Simulation summary

compound	space group	theory	result
titanium niobium selenide (TiNbSe$_4$)	No. 10	r2SCAN+rVV10	real permittivity ε′ at 633 nm 0.90; ε$_2$ at 633 nm 7.4
Ca2GaF7	Pnma	r²SCAN	conduction-band effective mass 0.60 mₑ
CoSc2O4	Fd-3m	r2SCAN+U shifted to the HSE06 gap	long-wavelength index of refraction 1.97; ion-clamped dielectric constant 3.90; real part of the complex refractive index at 589 nm 2.01; V$_d$ 35; energy at which direct absorption first reaches 1 per micrometre 4.95 eV; calculated absorption onset energy minus bandgap 0.17 eV
sodium beryllium chloride (Na$_4$BeCl$_6$)	No. 9	r2SCAN+rVV10 shifted to the HSE06 gap	energy at which direct absorption first reaches 1 per micrometre 6.60 eV; calculated absorption onset energy minus bandgap 0.07 eV; energy at which direct absorption first reaches 10 per micrometre 7.39 eV; α$_{dir}$(589 nm) 0.00 per μm; η$_{max}$ of an ideal 0.5 μm thick solar cell (direct transitions only) 0.0 %
zirconium silver germanide (Zr$_2$AgGe$_2$)	No. 127	r²SCAN	CIELAB lightness 74; CIE a* 0.00; colour coordinate b* 0.00; chroma C* 0.00
calcium tin antimonide (CaSnSb)	No. 129	r2SCAN+rVV10	density of states at the Fermi level with spin-orbit coupling 0.29 per eV per atom
Ba$_3$LuRuIrO$_9$	No. 186	r2SCAN shifted to the HSE06 gap	refractive index for 589 nm light polarised normal to the c axis 1.58; refractive index along the c axis at 589 nm 1.69
monoclinic EuO(OH)	-	r²SCAN	magnetic moment 1.50 μB per atom
K2YSbTe4	P2/m	r2SCAN+rVV10	hole effective mass along a 0.46 mₑ; hole mass along the b-axis 1.0 mₑ; hole effective mass m$_h$* normal to the (001) plane 9.4 mₑ
BaIrAsF	No. 129	r²SCAN	As 4p orbital occupancy per atom 3.7; normalized first moment of the occupied As 4p projected density of states about E$_F$ -4.72 eV; F 2p orbital occupancy per atom 5.6; normalized first moment of the occupied F 2p projected density of states about E$_F$ -6.56 eV
ZnMn$_3$O$_7$·3H$_2$O	No. 148	r2SCAN+U+rVV10 shifted to the HSE06 gap	energy at which direct absorption first reaches 1 per micrometre 3.74 eV; calculated absorption onset energy minus bandgap 0.09 eV; energy at which direct absorption first reaches 10 per micrometre 4.26 eV; α$_{dir}$(589 nm) 0.00 per μm; η$_{max}$ of an ideal 0.5 μm thick solar cell (direct transitions only) 0.5 %
Ca$_2$Ni intermetallic	No. 62	r2SCAN+rVV10	G-modulus 14.2 GPa; Young modulus 36.1 GPa; Poisson coefficient 0.27; ρ 2.69 g/cc; K 25.7 GPa; universal anisotropy index (5G_V/G$_R$ + K$_V$/K$_R$ − 6) 1.0